Relaxed structures from a DFT study of these cases:
- a Si dangling bond (backed by three C) with N in place of the Si near the interface of SiO2 on the polar faces of 4H-SiC (model 2)
- a Si dangling bond (backed by three C) near the interface of SiO2 on the polar faces of 4H-SiC (model 2)

They can include metastable forms and reference structures, such as a clean host or a free molecule. Learned potentials proposed many of the starting structures, and made any amorphous part.

A periodic cell (C91H7NO62Si118, charge -1, net moment 1 μB), relaxed in HSE06:
279
Lattice="11.0972 0 0 -0.4268 11.089 0 -0.5752 0.4311 25.8088" pbc="T T T"
C 1.587 0.623 0.69
C 9.68 1.317 0.67
C 3.688 2.872 0.713
C 8.817 4.259 0.742
C 5.819 5.072 0.707
C 2.792 5.805 0.731
C 7.073 10.173 0.675
C 4.12 10.983 0.688
C 6.684 2.065 0.778
C 0.701 3.563 0.817
C -0.187 6.509 0.784
C 7.957 7.253 0.783
C 4.962 7.996 0.768
C 1.96 8.739 0.784
C 10.1 9.473 0.786
Si 3.268 1.136 1.348
Si 5.402 3.316 1.333
Si 3.681 9.23 1.323
Si 8.806 10.695 1.308
Si 6.253 0.351 1.36
Si 0.283 1.825 1.357
Si 8.394 2.541 1.358
Si 2.402 4.076 1.392
Si 10.506 4.78 1.415
Si 7.546 5.524 1.357
Si 4.511 6.289 1.359
Si 1.525 7.025 1.395
Si 9.653 7.755 1.391
Si 6.663 8.462 1.38
Si 0.708 9.99 1.353
C 6.248 0.349 3.243
C 3.267 1.111 3.236
C 0.273 1.829 3.245
C 8.391 2.561 3.245
C 5.399 3.326 3.227
C 7.528 5.522 3.247
C 4.528 6.271 3.248
C 3.684 9.247 3.226
C 0.699 9.986 3.243
C 8.79 10.703 3.214
C 2.406 4.061 3.269
C 10.511 4.79 3.285
C 1.545 7.017 3.271
C 9.66 7.75 3.271
C 6.671 8.483 3.262
Si 1.557 0.61 3.88
Si 9.662 1.332 3.87
Si 6.676 2.083 3.864
Si 3.694 2.833 3.88
Si 0.697 3.556 3.894
Si 8.802 4.287 3.888
Si 5.817 5.042 3.874
Si 2.826 5.784 3.893
Si -0.158 6.521 3.9
Si 7.953 7.251 3.883
Si 4.956 8.001 3.868
Si 1.976 8.752 3.872
Si 10.087 9.483 3.866
Si 7.098 10.209 3.872
Si 4.112 10.96 3.87
C 9.668 1.34 5.75
C 6.67 2.088 5.746
C 4.954 7.994 5.746
C 10.092 9.481 5.747
C 7.102 10.219 5.746
C 4.109 10.962 5.748
C 1.556 0.611 5.761
C 3.69 2.827 5.764
C 0.699 3.558 5.774
C 8.804 4.288 5.765
C 5.816 5.036 5.754
C 2.827 5.776 5.768
C -0.15 6.516 5.773
C 7.956 7.247 5.758
C 1.974 8.745 5.752
Si 10.944 0.112 6.398
Si 7.956 0.863 6.376
Si 4.969 1.594 6.399
Si 1.983 2.332 6.409
Si 10.089 3.061 6.407
Si 7.096 3.808 6.404
Si 4.111 4.553 6.408
Si 1.125 5.282 6.419
Si 9.243 6.011 6.391
Si 6.24 6.76 6.38
Si 3.241 7.504 6.386
Si 0.27 8.245 6.398
Si 8.386 8.982 6.372
Si 5.387 9.723 6.37
Si 2.405 10.465 6.397
C 7.96 0.876 8.25
C 8.387 8.981 8.243
C 5.387 9.718 8.241
C 4.971 1.595 8.288
C 1.984 2.332 8.294
C 10.092 3.061 8.299
C 7.096 3.813 8.298
C 4.11 4.557 8.296
C 1.127 5.276 8.313
C 9.257 6 8.264
C 6.242 6.757 8.257
C 3.225 7.499 8.26
C 0.268 8.24 8.289
C 2.404 10.464 8.281
C -0.581 11.199 8.286
Si 7.977 7.235 8.837
Si 4.932 7.983 8.846
Si 7.104 10.237 8.827
Si 1.555 0.608 8.923
Si 9.662 1.339 8.926
Si 6.678 2.086 8.929
Si 3.691 2.83 8.932
Si 0.702 3.548 8.948
Si 8.81 4.29 8.931
Si 5.814 5.046 8.932
Si 2.828 5.785 8.946
Si -0.15 6.512 8.935
Si 1.971 8.744 8.923
Si 10.084 9.471 8.91
Si 4.119 10.949 8.904
C 7.989 7.224 10.676
C 4.918 7.969 10.69
C 7.108 10.242 10.662
C 1.567 0.615 10.791
C 9.663 1.329 10.817
C 6.687 2.082 10.823
C 3.692 2.84 10.801
C 0.699 3.541 10.84
C 8.808 4.29 10.822
C 5.814 5.044 10.828
C 2.823 5.795 10.848
C -0.148 6.511 10.832
C 1.973 8.757 10.812
C 10.085 9.465 10.792
C 4.128 10.941 10.768
Si 6.668 8.479 11.099
Si 6.266 0.334 11.411
Si 7.529 5.553 11.42
Si 9.645 7.737 11.421
Si 3.706 9.225 11.412
Si 0.695 10.011 11.438
Si 8.78 10.679 11.402
Si 3.291 1.099 11.461
Si 0.284 1.794 11.479
Si 8.398 2.561 11.483
Si 5.398 3.304 11.477
Si 2.41 4.052 11.472
Si 10.518 4.773 11.464
Si 4.537 6.287 11.474
Si 1.553 7.054 11.487
C 6.662 8.46 12.82
C 3.439 1.129 13.239
C 6.337 0.293 13.312
C 7.53 5.592 13.314
C 9.62 7.726 13.35
C 3.757 9.229 13.308
C 8.747 10.625 13.295
C 0.312 1.612 13.425
C 8.427 2.559 13.418
C 5.442 3.313 13.387
C 2.421 4.065 13.363
C 10.53 4.74 13.354
C 4.547 6.303 13.449
C 1.539 7.144 13.4
C 0.644 10.178 13.352
Si 7.779 7.422 13.835
Si 7.043 9.956 13.816
Si 4.169 10.986 13.823
Si 3.698 2.764 13.923
Si -0.166 6.515 13.948
Si 5.193 8.072 13.858
Si 10.063 9.454 13.88
N 1.098 0.459 13.964
Si 9.64 1.207 14.006
Si 6.71 2.014 13.968
Si 0.738 3.483 14.017
Si 8.794 4.345 13.967
Si 5.853 5.046 13.951
Si 2.791 5.828 14.023
Si 2.024 8.956 14.006
C 6.684 8.492 15.127
O 9.954 9.411 15.514
O 4.292 10.877 15.463
O 9.665 0.888 15.642
O 6.765 1.895 15.604
O 3.639 2.742 15.563
O 8.611 4.509 15.608
O 6.018 5.071 15.589
O -0.066 6.368 15.584
O 2.208 9.27 15.644
O 0.721 3.823 15.652
O 2.49 5.761 15.664
Si 1.011 5.331 16.239
H 6.704 8.507 16.211
Si 7.312 4.823 16.531
Si 3.163 10.316 16.462
Si 9.594 10.623 16.49
O 2.877 0.574 17.05
Si 3.564 2.058 17.001
Si 6.569 2.118 17.184
O 7.012 3.619 17.543
O 7.522 6.073 17.518
O 8.34 10.209 17.463
O -0.253 10.813 17.49
O 5.046 1.883 17.616
O 3.981 9.59 17.662
O 0.829 5.461 17.84
O 2.791 3.096 17.988
O 7.487 1.226 18.136
O 5.8 7.761 18.443
Si 7.925 11.125 18.738
Si 4.49 8.62 18.82
O 0.767 1.829 18.88
Si 6.895 6.658 18.874
Si 0.162 0.382 18.951
O 3.31 7.566 19.071
Si 1.952 2.785 19.327
Si 0.559 5.406 19.432
O 9.724 0.509 19.451
O 8.101 7.439 19.585
O 6.316 5.53 19.918
O 10.126 5.762 19.864
O -0.515 8.351 19.933
O 7.077 10.428 19.914
O 1.121 4.003 19.966
O 0.638 10.649 20.02
O 4.773 9.377 20.231
O 3.774 5.265 20.32
O 1.418 6.458 20.304
Si 9.503 7.2 20.305
O 5.334 0.839 20.399
O 2.941 2.129 20.418
Si 2.995 6.672 20.357
Si 5.71 10.583 20.753
Si 5.22 4.867 20.917
Si 0.166 9.431 20.936
Si 4.359 1.882 21.132
O 5.221 3.261 21.109
O 3.471 7.42 21.703
O 1.366 8.866 21.838
O 9.177 7.419 21.887
O 10.104 9.878 21.982
O 6.033 10.61 22.349
O 5.372 5.45 22.431
O 3.985 1.224 22.573
Si 2.678 8.431 22.657
Si 9.328 8.741 22.815
O 3.518 9.737 23.09
O 7.981 9.362 23.41
Si 6.999 10.624 23.643
Si 3.088 11.197 23.634
O 8.161 0.972 23.781
Si 5.498 4.719 23.859
O 1.476 11.081 23.876
O 7.01 4.208 23.973
O 2.433 7.637 24.041
O -0.417 1.163 24.101
O 4.577 3.388 24.056
O 2.699 4.946 24.081
O 10.209 8.293 24.096
O 1.895 2.507 24.151
O 9.34 3.365 24.216
O 8.962 6.001 24.229
O 0.447 6.027 24.253
Si 1.092 1.173 24.644
Si 9.281 1.795 24.614
Si 3.07 3.481 24.679
Si 8.381 4.577 24.712
Si 1.988 6.237 24.705
Si 10.25 6.826 24.768
O 4.143 0.534 25.067
O 5.22 5.771 25.077
O 6.255 10.377 25.061
H 6.104 2.448 25.495
H 0.122 4.018 25.532
H 7.364 7.709 25.497
H 4.42 8.414 25.483
H 1.352 9.154 25.501
H 9.553 9.852 25.505

A periodic cell (C91H7NO62Si118, charge -2), relaxed in HSE06:
279
Lattice="11.0972 0 0 -0.4268 11.089 0 -0.5752 0.4311 25.8088" pbc="T T T"
C 1.587 0.624 0.689
C 9.68 1.318 0.669
C 3.688 2.874 0.712
C 8.817 4.26 0.742
C 5.819 5.073 0.706
C 2.792 5.807 0.727
C 7.074 10.174 0.673
C 4.12 10.984 0.686
C 6.685 2.066 0.777
C 0.701 3.564 0.816
C -0.187 6.51 0.782
C 7.957 7.254 0.782
C 4.962 7.997 0.766
C 1.96 8.74 0.783
C 10.1 9.474 0.784
Si 3.268 1.137 1.35
Si 5.402 3.317 1.334
Si 3.681 9.231 1.325
Si 8.806 10.695 1.31
Si 6.254 0.351 1.36
Si 0.283 1.826 1.359
Si 8.394 2.542 1.36
Si 2.402 4.078 1.393
Si 10.506 4.781 1.416
Si 7.546 5.525 1.359
Si 4.511 6.29 1.36
Si 1.525 7.027 1.396
Si 9.653 7.756 1.392
Si 6.663 8.463 1.381
Si 0.708 9.991 1.355
C 6.248 0.349 3.241
C 3.267 1.112 3.235
C 0.273 1.829 3.244
C 8.391 2.562 3.244
C 5.399 3.327 3.226
C 7.529 5.522 3.246
C 4.528 6.271 3.246
C 3.685 9.248 3.224
C 0.699 9.987 3.242
C 8.791 10.704 3.212
C 2.406 4.062 3.267
C 10.511 4.79 3.284
C 1.545 7.017 3.27
C 9.66 7.751 3.269
C 6.671 8.484 3.26
Si 1.557 0.611 3.884
Si 9.663 1.332 3.873
Si 6.676 2.083 3.868
Si 3.694 2.834 3.884
Si 0.698 3.557 3.899
Si 8.803 4.287 3.892
Si 5.817 5.042 3.877
Si 2.827 5.784 3.897
Si -0.158 6.521 3.904
Si 7.954 7.251 3.886
Si 4.957 8.002 3.871
Si 1.976 8.753 3.875
Si 10.088 9.483 3.87
Si 7.098 10.21 3.875
Si 4.112 10.961 3.873
C 9.668 1.34 5.748
C 6.67 2.089 5.745
C 4.954 7.994 5.744
C 10.093 9.481 5.745
C 7.102 10.219 5.743
C 4.108 10.963 5.746
C 1.556 0.611 5.76
C 3.69 2.827 5.763
C 0.699 3.558 5.774
C 8.805 4.288 5.764
C 5.816 5.036 5.753
C 2.827 5.777 5.767
C -0.15 6.516 5.772
C 7.956 7.247 5.755
C 1.974 8.745 5.75
Si 10.944 0.113 6.404
Si 7.957 0.863 6.38
Si 4.969 1.594 6.405
Si 1.983 2.331 6.415
Si 10.09 3.061 6.414
Si 7.096 3.808 6.41
Si 4.112 4.553 6.413
Si 1.126 5.282 6.426
Si 9.244 6.011 6.396
Si 6.241 6.76 6.384
Si 3.241 7.505 6.391
Si 0.27 8.245 6.404
Si 8.387 8.982 6.375
Si 5.386 9.723 6.372
Si 2.404 10.466 6.403
C 7.96 0.877 8.248
C 8.387 8.98 8.239
C 5.385 9.718 8.236
C 4.971 1.595 8.287
C 1.984 2.332 8.294
C 10.093 3.061 8.299
C 7.097 3.812 8.298
C 4.111 4.557 8.296
C 1.128 5.277 8.314
C 9.258 5.998 8.264
C 6.243 6.757 8.256
C 3.225 7.5 8.259
C 0.269 8.24 8.287
C 2.402 10.464 8.281
C -0.582 11.199 8.283
Si 7.979 7.235 8.844
Si 7.103 10.237 8.828
Si 1.552 0.608 8.935
Si 9.663 1.339 8.936
Si 6.679 2.085 8.937
Si 3.69 2.83 8.94
Si 8.811 4.289 8.94
Si 5.815 5.046 8.94
Si -0.149 6.513 8.944
Si 4.932 7.983 8.851
Si 1.97 8.745 8.933
Si 10.084 9.472 8.917
Si 4.117 10.948 8.911
Si 0.702 3.548 8.958
Si 2.829 5.786 8.953
C 7.993 7.223 10.676
C 4.919 7.969 10.689
C 7.105 10.24 10.655
C 1.566 0.616 10.794
C 9.667 1.329 10.814
C 6.688 2.08 10.823
C 3.692 2.84 10.8
C 0.7 3.542 10.842
C 8.81 4.288 10.824
C 5.817 5.044 10.828
C 2.826 5.796 10.848
C -0.147 6.514 10.833
C 1.973 8.757 10.814
C 10.088 9.467 10.785
C 4.128 10.939 10.767
Si 6.671 8.479 11.099
Si 6.266 0.333 11.417
Si 7.533 5.552 11.427
Si 9.647 7.745 11.439
Si 3.707 9.226 11.419
Si 8.781 10.678 11.398
Si 3.29 1.098 11.476
Si 0.289 1.795 11.508
Si 8.402 2.554 11.503
Si 5.398 3.3 11.485
Si 2.412 4.053 11.478
Si 10.521 4.774 11.471
Si 4.541 6.287 11.479
Si 1.554 7.057 11.493
Si 0.697 10.014 11.463
C 6.668 8.453 12.817
C 3.467 1.135 13.235
C 6.347 0.288 13.312
C 7.535 5.588 13.317
C 3.774 9.229 13.311
C 0.646 10.145 13.349
C 8.74 10.615 13.265
C 0.297 1.654 13.421
C 8.425 2.547 13.424
C 5.446 3.319 13.387
C 2.435 4.077 13.363
C 10.538 4.742 13.354
C 1.546 7.147 13.4
C 9.617 7.732 13.358
C 4.556 6.306 13.451
Si 7.795 7.422 13.833
Si 7.058 9.955 13.8
Si 4.177 10.993 13.817
Si 3.704 2.761 13.914
Si 5.861 5.044 13.949
Si -0.17 6.525 13.945
Si 5.204 8.074 13.858
Si 10.087 9.5 13.881
Si 9.708 1.159 14.01
Si 6.72 2.015 13.961
Si 0.752 3.472 14.004
Si 8.801 4.326 13.96
Si 2.798 5.834 14.018
Si 2.029 8.976 13.991
N 0.697 0.328 14.097
C 6.695 8.493 15.121
O 9.911 9.386 15.515
O 4.303 10.883 15.463
O 6.736 1.905 15.601
O 3.646 2.75 15.561
O 0.733 3.821 15.646
O 8.623 4.507 15.607
O 6.025 5.065 15.593
O -0.06 6.369 15.585
O 2.218 9.271 15.64
O 9.559 0.898 15.66
O 2.5 5.765 15.665
Si 1.018 5.329 16.224
H 6.718 8.515 16.204
Si 3.166 10.321 16.448
Si 7.324 4.812 16.523
Si 9.585 10.634 16.455
Si 3.568 2.064 16.992
O 2.886 0.577 17.054
Si 6.566 2.117 17.178
O 7.035 3.612 17.547
O 7.53 6.063 17.519
O 8.355 10.195 17.472
O -0.26 10.843 17.461
O 5.043 1.907 17.631
O 3.985 9.597 17.66
O 0.835 5.457 17.834
O 2.788 3.097 17.985
O 7.464 1.206 18.137
O 5.801 7.754 18.443
Si 7.928 11.119 18.725
Si 4.494 8.624 18.809
Si 0.153 0.391 18.924
O 0.757 1.841 18.892
Si 6.897 6.652 18.865
O 3.314 7.571 19.069
Si 1.953 2.787 19.321
O 9.721 0.52 19.445
Si 0.566 5.406 19.42
O 8.098 7.43 19.591
O 6.317 5.526 19.917
O 10.133 5.759 19.862
O -0.517 8.348 19.925
O 7.091 10.426 19.921
O 1.134 4.011 19.971
O 0.63 10.649 19.993
O 4.78 9.376 20.226
O 3.774 5.268 20.32
O 1.419 6.464 20.297
Si 2.995 6.676 20.349
Si 9.505 7.195 20.298
O 5.341 0.837 20.404
O 2.942 2.126 20.415
Si 5.72 10.58 20.746
Si 5.22 4.866 20.912
Si 0.164 9.437 20.915
Si 4.359 1.88 21.125
O 5.219 3.261 21.112
O 3.469 7.421 21.701
O 1.368 8.878 21.822
O 9.185 7.417 21.884
O 10.109 9.879 21.973
O 6.035 10.604 22.348
O 5.372 5.449 22.428
O 3.984 1.224 22.571
Si 2.672 8.434 22.648
Si 9.337 8.742 22.807
O 3.515 9.735 23.091
O 7.992 9.364 23.407
Si 7.003 10.622 23.639
Si 3.088 11.197 23.631
O 8.163 0.973 23.778
Si 5.497 4.72 23.856
O 1.476 11.084 23.876
O 7.01 4.208 23.973
O 2.419 7.639 24.031
O -0.416 1.167 24.1
O 4.576 3.389 24.056
O 2.7 4.948 24.08
O 10.216 8.292 24.09
O 1.895 2.51 24.151
O 9.338 3.366 24.215
O 8.96 6.003 24.228
O 0.444 6.021 24.254
Si 1.093 1.175 24.645
Si 9.28 1.796 24.614
Si 3.07 3.483 24.68
Si 8.381 4.579 24.713
Si 1.985 6.238 24.703
Si 10.249 6.827 24.766
O 4.143 0.533 25.064
O 5.221 5.771 25.075
O 6.261 10.375 25.058
H 6.104 2.45 25.494
H 0.122 4.018 25.531
H 7.365 7.709 25.496
H 4.42 8.415 25.481
H 1.353 9.155 25.5
H 9.553 9.854 25.503

A periodic cell (C91H7NO62Si118, charge +2), relaxed in HSE06:
279
Lattice="11.0972 0 0 -0.4268 11.089 0 -0.5752 0.4311 25.8088" pbc="T T T"
C 1.588 0.622 0.692
C 9.681 1.318 0.673
C 3.688 2.87 0.718
C 8.819 4.26 0.745
C 5.82 5.071 0.711
C 2.794 5.803 0.737
C 7.072 10.174 0.678
C 4.121 10.983 0.69
C 6.686 2.065 0.784
C 0.703 3.563 0.821
C -0.185 6.508 0.788
C 7.958 7.253 0.788
C 4.964 7.995 0.774
C 1.962 8.737 0.789
C 10.101 9.473 0.791
Si 3.268 1.136 1.341
Si 0.283 1.824 1.348
Si 5.402 3.315 1.327
Si 3.683 9.23 1.317
Si 0.709 9.991 1.346
Si 8.806 10.696 1.3
Si 6.254 0.351 1.356
Si 8.396 2.542 1.35
Si 2.404 4.075 1.386
Si 10.506 4.78 1.408
Si 7.548 5.523 1.351
Si 4.512 6.288 1.355
Si 1.526 7.023 1.389
Si 9.654 7.755 1.384
Si 6.664 8.462 1.376
C 6.25 0.35 3.25
C 3.268 1.111 3.241
C 0.273 1.829 3.248
C 8.391 2.563 3.248
C 5.401 3.327 3.233
C 3.686 9.247 3.231
C 0.699 9.986 3.248
C 8.79 10.704 3.218
C 2.407 4.061 3.273
C 10.511 4.79 3.289
C 7.528 5.523 3.253
C 4.53 6.272 3.254
C 1.546 7.016 3.276
C 9.66 7.75 3.275
C 6.672 8.485 3.268
Si 1.557 0.61 3.864
Si 9.662 1.333 3.855
Si 6.677 2.084 3.854
Si 3.696 2.834 3.867
Si 0.697 3.557 3.879
Si 8.803 4.288 3.876
Si 5.817 5.043 3.865
Si 2.828 5.783 3.882
Si -0.158 6.521 3.887
Si 7.953 7.251 3.874
Si 4.958 8.002 3.859
Si 1.976 8.751 3.857
Si 10.086 9.483 3.852
Si 7.098 10.21 3.864
Si 4.114 10.961 3.858
C 1.555 0.611 5.768
C 9.666 1.342 5.753
C 6.671 2.09 5.754
C 3.692 2.827 5.769
C 0.699 3.56 5.777
C 8.804 4.29 5.769
C 5.816 5.037 5.762
C 2.828 5.776 5.774
C -0.151 6.517 5.776
C 7.955 7.249 5.766
C 4.956 7.997 5.755
C 1.974 8.743 5.755
C 10.09 9.481 5.751
C 7.102 10.22 5.758
C 4.111 10.963 5.755
Si 10.938 0.112 6.371
Si 7.957 0.865 6.364
Si 4.972 1.595 6.384
Si 1.984 2.337 6.382
Si 10.087 3.065 6.388
Si 7.096 3.811 6.393
Si 4.113 4.553 6.396
Si 1.125 5.286 6.4
Si 9.242 6.012 6.38
Si 6.242 6.76 6.371
Si 3.244 7.504 6.37
Si 0.268 8.245 6.379
Si 8.385 8.982 6.363
Si 5.388 9.724 6.361
Si 2.408 10.462 6.37
C 7.96 0.878 8.26
C 4.973 1.596 8.299
C 1.984 2.338 8.294
C 10.092 3.065 8.301
C 7.097 3.815 8.303
C 4.109 4.554 8.312
C 1.128 5.284 8.314
C 9.256 6.002 8.27
C 6.243 6.757 8.267
C 3.23 7.499 8.262
C 0.267 8.242 8.291
C 8.385 8.982 8.258
C 5.386 9.722 8.259
C 2.407 10.461 8.28
C -0.589 11.199 8.285
Si 1.549 0.607 8.838
Si 7.976 7.232 8.833
Si 4.936 7.98 8.835
Si 7.106 10.241 8.822
Si 9.661 1.347 8.899
Si 6.685 2.094 8.917
Si 3.692 2.828 8.907
Si 0.698 3.562 8.912
Si 8.808 4.296 8.919
Si 5.817 5.046 8.925
Si 2.828 5.788 8.929
Si -0.154 6.513 8.92
Si 1.972 8.736 8.886
Si 10.082 9.469 8.886
Si 4.118 10.954 8.879
C 7.988 7.226 10.687
C 4.923 7.969 10.694
C 7.104 10.247 10.674
C 1.544 0.611 10.751
C 9.667 1.337 10.832
C 6.694 2.085 10.83
C 3.686 2.827 10.835
C 0.702 3.56 10.838
C 8.806 4.294 10.827
C 5.81 5.038 10.841
C 2.825 5.802 10.846
C -0.149 6.516 10.834
C 1.978 8.752 10.806
C 10.085 9.471 10.816
C 4.114 10.951 10.802
Si 6.672 8.479 11.105
Si 3.239 1.089 11.322
Si 0.704 9.992 11.336
Si 6.269 0.345 11.399
Si 0.283 1.827 11.372
Si 7.527 5.553 11.424
Si 9.642 7.732 11.424
Si 3.712 9.201 11.4
Si 8.77 10.689 11.405
Si 8.401 2.575 11.488
Si 5.408 3.3 11.471
Si 2.407 4.08 11.461
Si 10.503 4.79 11.46
Si 4.539 6.285 11.472
Si 1.546 7.046 11.477
C 6.668 8.465 12.831
C 6.239 0.314 13.305
C 2.945 1.011 13.343
C 7.517 5.579 13.326
C 3.763 9.184 13.301
C 8.723 10.651 13.305
C 0.485 1.629 13.441
C 8.46 2.545 13.433
C 5.378 3.234 13.39
C 2.416 4.117 13.354
C 10.519 4.758 13.356
C 1.531 7.155 13.401
C 9.644 7.766 13.359
C 0.782 10.288 13.359
N 1.556 0.612 13.533
C 4.547 6.297 13.458
Si 7.001 9.958 13.839
Si 4.104 10.9 13.841
Si 7.783 7.431 13.857
Si 5.216 8.043 13.873
Si 10.06 9.515 13.884
Si 9.693 1.19 14.025
Si 6.711 1.995 14
Si 3.601 2.812 13.951
Si 0.757 3.582 14.016
Si 8.787 4.346 13.997
Si 5.829 5.019 13.967
Si 2.799 5.863 14.046
Si -0.17 6.534 13.973
Si 2.073 8.898 14.013
C 6.672 8.499 15.15
O 10.045 9.455 15.504
O 4.202 10.898 15.453
O 9.804 0.898 15.641
O 6.781 1.853 15.615
O 3.534 2.654 15.551
O 0.728 3.848 15.642
O 8.595 4.501 15.624
O 5.996 5.011 15.59
O -0.061 6.383 15.597
O 2.185 9.26 15.63
O 2.49 5.774 15.671
H 6.683 8.512 16.234
Si 1.011 5.353 16.281
Si 3.13 10.286 16.513
Si 9.644 10.623 16.539
Si 7.292 4.809 16.56
O 2.824 0.547 17.049
Si 3.523 2.031 17.043
Si 6.563 2.09 17.206
O 8.351 10.223 17.434
O 6.985 3.595 17.55
O 7.487 6.074 17.507
O -0.212 10.785 17.533
O 5.025 1.84 17.569
O 3.984 9.561 17.65
O 0.828 5.463 17.862
O 2.773 3.091 17.993
O 7.487 1.199 18.134
O 5.804 7.77 18.435
Si 4.49 8.602 18.847
Si 7.928 11.104 18.753
O 0.778 1.818 18.879
Si 6.893 6.666 18.89
Si 0.18 0.371 19.002
O 3.306 7.555 19.075
O 9.728 0.491 19.447
Si 1.945 2.784 19.361
Si 0.549 5.411 19.471
O 8.117 7.451 19.555
O 6.316 5.538 19.921
O 10.117 5.77 19.87
O -0.507 8.358 19.947
O 7.068 10.401 19.904
O 1.103 3.998 19.978
O 0.655 10.649 20.064
O 4.76 9.386 20.233
O 3.777 5.259 20.32
O 1.42 6.457 20.322
Si 9.501 7.213 20.317
O 5.34 0.841 20.386
O 2.957 2.128 20.416
Si 2.999 6.667 20.376
Si 5.707 10.585 20.763
Si 5.224 4.867 20.929
Si 0.172 9.422 20.974
Si 4.375 1.882 21.144
O 5.234 3.261 21.102
O 3.485 7.424 21.708
O 9.154 7.429 21.889
O 1.369 8.848 21.866
O 10.099 9.879 21.996
O 6.035 10.618 22.349
O 5.372 5.45 22.437
O 3.995 1.222 22.576
Si 2.694 8.429 22.675
Si 9.316 8.745 22.828
O 3.531 9.738 23.095
O 7.97 9.363 23.422
Si 3.094 11.195 23.639
Si 6.994 10.628 23.652
O 8.154 0.976 23.789
Si 5.501 4.718 23.866
O 1.482 11.076 23.88
O 7.012 4.205 23.98
O -0.418 1.155 24.105
O 4.582 3.384 24.063
O 2.703 4.942 24.085
O 2.457 7.635 24.058
O 10.204 8.296 24.103
O 1.897 2.503 24.153
O 9.348 3.366 24.222
O 8.965 6.003 24.232
O 0.454 6.034 24.256
Si 1.093 1.169 24.638
Si 9.282 1.796 24.609
Si 3.073 3.477 24.676
Si 8.386 4.577 24.707
Si 1.995 6.234 24.706
Si 10.253 6.827 24.765
O 4.145 0.54 25.073
O 5.221 5.771 25.085
O 6.245 10.379 25.068
H 6.103 2.447 25.5
H 0.124 4.018 25.535
H 7.364 7.709 25.501
H 4.423 8.411 25.489
H 1.355 9.154 25.505
H 9.554 9.852 25.509
